Computed values

[RPBE] elemental ruthenium in P6₃/mmc, ordered alloy with Se substituting for 1 of 16 Ru atoms, neutral Ru15Se cell of symmetry Pm, in tension along [0001], other stresses relaxed (remark: not checked against measurements; the cell distorts with no load, and only one orientation of that was followed; earlier instabilities weren't tested; the pure host has one before its peak): ideal tensile strength (first maximum of the true stress) = 25.9 GPa, critical engineering strain ε_c at peak tensile stress = 10 %, change in ideal tensile strength relative to the pure host = -35.0 %
[r2SCAN meta-GGA] monoclinic HfO2 in P21/c, C on O's site next to La on Hf's site, charge +3, on the O site with 3 Hf at 2.04 to 2.14 Å: Bader effective charge of an individual O atom at a distance of 4.6 Å from the defect center = -1.31 e
[r2SCAN+rVV10] hydrogen-covered germanium (001) 2×1 surface, reaction SiHCl3(g) + H* → SiHCl2* + HCl(g) (exchange with a surface group; the two bonds swap partners) at a surface Ge atom, 2.56 nm² supercell: zero-point energy correction to the activation energy from the adsorbed state = -0.08 eV, ΔE_ZPE of the TS with respect to the separated reactants = -0.06 eV, ZPE(adsorbed state before reaction) − ZPE(separated reactants) = 0.02 eV, change in zero-point energy from the separated reactants to the separated products = -0.05 eV
[r2SCAN meta-GGA] amorphous In-Ga oxide (In:Ga = 1:1), In atom (bonded to 6 O; to 5 O without the defect; 3.65 Å from the defect) at interstitial H (charge +1; as a hydroxyl; nearest metals Ga at 2.3 Å, Ga at 2.5 Å, In at 2.7 Å, In at 2.8 Å and Ga at 3.3 Å) (remark: such values missed their lab check, which had only other elements; a learned potential made the glass; includes a lasting rearrangement of the glass): ¹¹⁵In quadrupole coupling C_Q (eQV_zz/h) = -291 MHz, EFG tensor asymmetry = 0.19
[HSE06 hybrid DFT] hexagonal gallium mononitride, fluorine on the nitrogen site paired with manganese on the gallium site (FN–MnGa), charge +1, spin 5/2, about Cs symmetry, nucleus: Ga with 4 N at 1.92 to 1.96 Å, 3.08 Å from the atom with the most spin, mean of 2 alike (remark: the isotropic part lacks core polarization): principal value of A(⁶⁹Ga) closest to zero = 5.20 MHz, middle principal value of A(⁶⁹Ga) by magnitude = 5.80 MHz, largest-magnitude principal value of the ⁶⁹Ga hyperfine tensor = 7.51 MHz
[HSE06 ΔSCF on r2SCAN+rVV10 geometries] amorphous Al₂O₃ with 7.2 OH groups/nm², Ti atom (in Cl3Ti; bonded to 3 Cl, and to O of the surface) of the adsorbed product of the step O-H* + TiCl4 → O-TiCl3* + HCl, adsorbed at a surface density of 0.90 × 10¹⁴ per cm² (remark: its lab check passed, but had no case like this; one small patch, and a learned potential made the glass; the surface is metastable, as it has a lower form; its calibration, in a metal, may not carry over; the product may have lower forms; less sure, as electrons probably drifted into a level that the hole pulls down; less sure for a transition metal in a compound): Ti 2p3/2 core-level binding energy (CLBE, from the surface's pre-adsorption vacuum level, aligned to one measured peak) = 462.98 eV
[r2SCAN meta-GGA] Si₂Ge-back-bonded Ge dangling bond near the interface of SiO₂ with strain-free Si₀.₅Ge₀.₅(001), 0.5 Å into the Si0.5Ge0.5 from interface 2, total charge 0, reaction: Ge• + HCl → Ge-Cl + H (remark: one path at one site in one model; not checked against measurements): reaction energy referenced to isolated reactants, with the products fully separated = 1.17 eV
[ωB97X-D3(BJ)] gas-phase protolysis MnCp2 + CH3C(O)OH → Mn(CH3C(O)O)Cp + CpH (remark: a ground state's spin is unsure): activation entropy at 298 K and 1 bar (from separated reactants, sextet path) = -160.6 J/(mol K), zero-point contribution to the activation enthalpy (from separated reactants, sextet path) = -12.0 kJ/mol
[PBEsol ΔSCF on HSE06 geometries] nitrided SiO₂ on the 4H-SiC{0001} faces, Si atom (bonded to 3 O at 1.65 to 1.69 Å and 1 Si at 2.56 Å; 1.4 Å from the defect's centre; 5.6 Å into the amorphous SiO2 from the interface at the Si face (0001) of 4H-SiC) at an O vacancy (charge 0; 5.4 Å into the amorphous SiO2 from the interface at the C face (000-1) of 4H-SiC) in a stack (remark: atoms' shifts narrowly missed their lab check; one small model of the interface; the frozen core made Si's shifts 12% too large in test molecules): E_B(Si 2p, with defect) − E_B(Si 2p, same atom without defect) = -0.47 eV, initial-state part of the defect-induced Si 2p BE shift (same atom, with vs. without the defect) = 0.08 eV, final-state (screening) contribution to the Si 2p binding energy shift relative to the same atom in the defect-free structure = -0.55 eV
[r2SCAN meta-GGA] amorphous In-Ga mixed oxide with a molar In-to-Ga ratio of 1:5, Ga atom (bonded to 5 O; 3.54 Å from the defect) at an O vacancy (charge +2; the missing O was bonded to 1 In and 2 Ga; nearest metals In at 2.3 Å, Ga at 2.5 Å, Ga at 2.9 Å, Ga at 3.1 Å and Ga at 3.3 Å) (remark: not checked against measurements; a learned potential made the glass; includes a lasting rearrangement of the glass; without the cell's charged background, about 0.2 eV higher per unit of positive charge; with the core hole its sign may differ): initial-state Ga 1s binding energy relative to the average for gallium in the defect-free film = -0.28 eV, initial-state Ga 1s core-level binding energy shift relative to the same atom in the defect-free structure = -0.18 eV
[r2SCAN on HSE06 geometries] 4H-carborundum, arsenic on the silicon site paired with chlorine on the carbon site (AsSi–ClC), 4H polytype, charge -1, spin 1/2, on the hexagonal site of C and the hexagonal site of Si, about C1 symmetry, nucleus: Cl with 2 Si at 2.12 to 2.40 Å, part of the defect, 2.4 Å from the atom with the most spin (remark: the isotropic part lacks core polarization; in a test radical the isotropic part was over 25% off the all-electron value): ³⁵Cl isotropic hyperfine coupling constant = 17.1 MHz, axial part b of the chlorine-35 hyperfine interaction (where A∥ = a + 2b) = 2.73 MHz
[harmonic transition-state theory on RPBE//rev-vdW-DF2] TaI₅* → TaI₄* + I* on Al₃Ta(110), Al-terminated, 5.0 C₂H₅ nm⁻² precoverage, supercell area of 1.4 nm² (remark: the layer rearranges into a higher form than its reference, and a lower one may exist; may be too fast, as any rise to the separated fragments isn't counted; the reactant is unbound in this method, so this means little): log10 k_f(200 °C) in s⁻¹ = 2.1, log10 k_f(300 °C) in s⁻¹ = 4.0, log10 k_f(400 °C) in s⁻¹ = 5.3
[HSE06 on r2SCAN geometries] amorphous In-Ga-Zn-O (In:Ga:Zn = 2:1:1), O atom (bonded to 2 In and 1 Zn; to 3 In and 1 Zn without the defect; 2.78 Å from the defect) at an O vacancy with one H 3.4 Å away (charge -1; as H on metal; the missing O was bonded to 3 In and 1 Zn; the metals nearest to the vacant site are Ga at 1.6 Å, In at 1.7 Å, In at 2.4 Å, Zn at 3.0 Å and In at 3.6 Å) (remark: such values missed their lab check; a learned potential made the glass; metals trap two of the electrons, and in HSE06 such forms are almost never as stable as charge +1): C_Q(¹⁷O) = 4.94 MHz
[PBEsol on HSE06 geometries] monoclinic zirconium oxide, sulfur on the oxygen site (SO), charge +1, spin 1/2, on the O site with 3 Zr at a mean 2.09 Å, about C1 symmetry, nucleus: O with 3 Zr at 2.07 to 2.17 Å, 3.03 Å from the atom with the most spin (remark: this charge is never the stable one): isotropic hyperfine parameter a for ¹⁷O = -4.47 MHz, uniaxial hyperfine constant b of the oxygen-17 nucleus (A∥ = a + 2b) = -4.16 MHz, C_Q(¹⁷O) = 1.33 MHz, N↑ − N↓ in the atom's Voronoi cell = 0.030 electrons
[HSE06-D3(BJ)//r2SCAN+rVV10] amorphous SiO₂ with an areal fluorine density of 4.1 atoms/nm², etch step (*O)SiF3 + HF(g) + NH3(g) → *OH + NH3(g) + SiF4(g) (HF breaking the last Si-O back bond, with NH3 as the proton's relay; once the site has reacted with 2 HF), scission of the 1.60 Å bond at the Si with starting bonds Si-F 1.56, 1.57, 1.57 Å and Si-O 1.60 Å, in-plane cell area 1.45 nm² (remark: one edge is a state of the slab's back; one patch of a glass that a learned potential made; one site of one small amorphous model; the saddle covers only a later part of the step; the surface is metastable, as it has a lower form): calculated HOMO–LUMO gap of the thin slab at the transition state, including surface states = 7.13 eV
[rev-vdW-DF2] molybdenum film growth reaction Mo(C₆H₆)₂(g) + 6 NH₃(g) → Mo(s) + 6 HCN(g) + 6 CH₄(g) (remark: this method missed its lab check, putting depositions too far uphill): ZPE-uncorrected reaction energy (electronic energies only) = 5.07 eV, Δ_rG at 200 °C, p_i = 1 bar for every gas = 0.37 eV, Δ_rG at 300 °C, p_i = 1 bar for every gas = -0.47 eV, Δ_rG at 400 °C, p_i = 1 bar for every gas = -1.29 eV